formula & symmetry & case & theory & mean density of states in a window of roughly ±0.2 eV centred on E$_{F}$ [states/eV per atom] \\
\hline
Ta2NbCN2 & Pm & +3% biaxial strain in the (100) plane, other dimensions held & RPBE & 0.239 \\